DFT results

r²SCAN+rVV10 with HSE06 band edges run on Tl2GeSe3 in P-1, Sb on Ge's site, in the growth that favours it most finished: formation energy with Fermi level in mid gap = 0.60 eV
DFT-HSE06 run on cubic gallium(III) arsenide, (V_Ga + Si_As) complex (remark: Si_As–v_Ga(0) can rearrange into a lower defect; Si_As–v_Ga can rearrange into a lower defect) finished: net spin moment (charge 0) = 0 μB
DFT-HSE06 run on monoclinic hafnium dioxide, (N_i + Si_Hf) complex (remark: the host may rearrange around Si_Hf–N_i(-3); N_i(-3) can rearrange into a lower defect; the host may rearrange around N_i(-3); N_i can rearrange into a lower defect) finished: binding energy (positive if they attract) (Si_Hf(0) + N_i(-3) → Si_Hf–N_i(-3)) = 1.67 eV
DFT-HSE06 run on La6WO12 in R-3, V_La finished: transition level above valence band (+3/+2) = 1.13 eV, transition level below conduction band (+3/+2) = 3.44 eV
DFT-HSE06 run on ordered Ga0.875Al0.125As in F-43m, V_As, site 16e at 0.88 0.88 0.88 (remark: further charges may be stable) finished: transition level above valence band (+3/+1) = 0.18 eV, transition level below conduction band (+3/+1) = 1.28 eV, transition level above valence band (+1/-1) = 0.89 eV, transition level below conduction band (+1/-1) = 0.58 eV, transition level above valence band (-1/-3) = 1.31 eV, transition level below conduction band (-1/-3) = 0.15 eV
DFT-r2SCAN run on Y8SiSe4S3 in R-3m, (0001)-oriented surface, half a layer of Se termination above 4 Y finished: work function = 4.5 eV
DFT-r2SCAN run on Cu2ZnSiSe2S2 in C2, (110)-oriented surface, half a layer of Zn termination above Se, from the bulk band edges finished: ionization energy = 5.0 eV
r²SCAN with HSE06 band edges run on double perovskite Sr2SmSbO6, Sm_Sr finished: unpaired electrons outside 4f shells (charge +1) = 0.00, unpaired electrons outside 4f shells (charge 0) = 1, unpaired electrons outside 4f shells (charge -1) = 0.00